Simulation summary

Q: What does DFT-r2SCAN give for Mg2Ni3P (P63/mmc) (remark: metallic, and in good metals electrons carry most of the heat)?
A: The Pugh's ratio B/G is 1.65, the compressional wave velocity is 6.75 km/s, the transverse sound velocity is 3.91 km/s, the average acoustic velocity is 4.34 km/s, the Θ_D is 555 K and the theoretical minimum κ_L is 1.5 W m⁻¹ K⁻¹.

Task: estimate the DFT-r2SCAN result for orthorhombic Pr2SiO4Te.
Answer: Pugh's ratio B/G 2.09, compressional wave velocity 5.42 km/s, transverse sound velocity 2.93 km/s, average acoustic velocity 3.27 km/s, Θ_D 383 K and theoretical minimum κ_L 0.97 W m⁻¹ K⁻¹

Task: estimate the DFT-r2SCAN result for ScNiPd (C2/m) (remark: metallic, and in good metals electrons carry most of the heat).
Answer: Pugh's ratio B/G 3.38, compressional wave velocity 5.05 km/s, transverse sound velocity 2.33 km/s, average acoustic velocity 2.62 km/s, Θ_D 317 K and theoretical minimum κ_L 0.89 W m⁻¹ K⁻¹

Task: estimate the DFT-r2SCAN result for gallium(II) oxide (GaO) (P4_12_12).
Answer: Pugh's ratio B/G 2.78, compressional wave velocity 5.81 km/s, transverse sound velocity 2.86 km/s, average acoustic velocity 3.21 km/s, Θ_D 380 K and theoretical minimum κ_L 1.0 W m⁻¹ K⁻¹

Task: estimate the DFT-r2SCAN result for U2AsN2 (P-3m1) (remark: metallic, and in good metals electrons carry most of the heat).
Answer: Pugh's ratio B/G 1.69, compressional wave velocity 4.63 km/s, transverse sound velocity 2.66 km/s, average acoustic velocity 2.96 km/s, Θ_D 340 K and theoretical minimum κ_L 0.83 W m⁻¹ K⁻¹

Task: estimate the DFT-r2SCAN result for SrMg2Ir2 (I4/mmm) (remark: metallic, and in good metals electrons carry most of the heat).
Answer: Pugh's ratio B/G 2.31, compressional wave velocity 3.95 km/s, transverse sound velocity 2.07 km/s, average acoustic velocity 2.32 km/s, Θ_D 249 K and theoretical minimum κ_L 0.59 W m⁻¹ K⁻¹

Task: estimate the DFT-r2SCAN result for NbVFe (Imma) (remark: metallic, and in good metals electrons carry most of the heat).
Answer: Pugh's ratio B/G 2.29, compressional wave velocity 5.92 km/s, transverse sound velocity 3.11 km/s, average acoustic velocity 3.48 km/s, Θ_D 427 K and theoretical minimum κ_L 1.2 W m⁻¹ K⁻¹

Task: estimate the DFT-r2SCAN result for Ni2ZrSi (P6_3/mmc) (remark: metallic, and in good metals electrons carry most of the heat).
Answer: Pugh's ratio B/G 1.96, compressional wave velocity 6.63 km/s, transverse sound velocity 3.65 km/s, average acoustic velocity 4.07 km/s, Θ_D 506 K and theoretical minimum κ_L 1.4 W m⁻¹ K⁻¹

Q: What does DFT-r2SCAN give for CaAg2TeSe4 (Imma) (remark: metallic, and in good metals electrons carry most of the heat)?
A: The Pugh's ratio B/G is 3.17, the compressional wave velocity is 3.66 km/s, the transverse sound velocity is 1.73 km/s, the average acoustic velocity is 1.94 km/s, the Θ_D is 201 K and the theoretical minimum κ_L is 0.48 W m⁻¹ K⁻¹.

Task: estimate the DFT-r2SCAN result for Sc4Co3Al16 (P4/mmm) (remark: metallic, and in good metals electrons carry most of the heat).
Answer: Pugh's ratio B/G 1.46, compressional wave velocity 7.60 km/s, transverse sound velocity 4.55 km/s, average acoustic velocity 5.03 km/s, Θ_D 592 K and theoretical minimum κ_L 1.5 W m⁻¹ K⁻¹

Task: estimate the DFT-r2SCAN result for HfFeCoSi2 (I-4m2) (remark: metallic, and in good metals electrons carry most of the heat).
Answer: Pugh's ratio B/G 1.74, compressional wave velocity 6.43 km/s, transverse sound velocity 3.67 km/s, average acoustic velocity 4.07 km/s, Θ_D 513 K and theoretical minimum κ_L 1.4 W m⁻¹ K⁻¹

Task: estimate the DFT-r2SCAN result for CrRu5 (Amm2) (remark: metallic, and in good metals electrons carry most of the heat).
Answer: Pugh's ratio B/G 1.64, compressional wave velocity 6.71 km/s, transverse sound velocity 3.89 km/s, average acoustic velocity 4.31 km/s, Θ_D 541 K and theoretical minimum κ_L 1.4 W m⁻¹ K⁻¹

Task: estimate the DFT-r2SCAN result for Ag2BeGeS4 (I-4).
Answer: Pugh's ratio B/G 3.20, compressional wave velocity 4.74 km/s, transverse sound velocity 2.23 km/s, average acoustic velocity 2.51 km/s, Θ_D 276 K and theoretical minimum κ_L 0.70 W m⁻¹ K⁻¹

Task: estimate the DFT-r2SCAN result for ScTi2Sb (Cmcm) (remark: metallic, and in good metals electrons carry most of the heat).
Answer: Pugh's ratio B/G 2.05, compressional wave velocity 5.45 km/s, transverse sound velocity 2.97 km/s, average acoustic velocity 3.31 km/s, Θ_D 362 K and theoretical minimum κ_L 0.85 W m⁻¹ K⁻¹

Q: What does DFT-r2SCAN give for La2Rh4IrB4 (Fmmm) (remark: metallic, and in good metals electrons carry most of the heat)?
A: The Pugh's ratio B/G is 2.07, the compressional wave velocity is 5.74 km/s, the transverse sound velocity is 3.11 km/s, the average acoustic velocity is 3.47 km/s, the Θ_D is 426 K and the theoretical minimum κ_L is 1.1 W m⁻¹ K⁻¹.

Task: estimate the DFT-r2SCAN result for Hf3Ni4Si4 (Immm) (remark: metallic, and in good metals electrons carry most of the heat).
Answer: Pugh's ratio B/G 1.56, compressional wave velocity 6.04 km/s, transverse sound velocity 3.55 km/s, average acoustic velocity 3.93 km/s, Θ_D 488 K and theoretical minimum κ_L 1.3 W m⁻¹ K⁻¹